First-principles data

Pt₂Pb₃ [P3̄m1, No. 164]; AM05; B_0: 87 GPa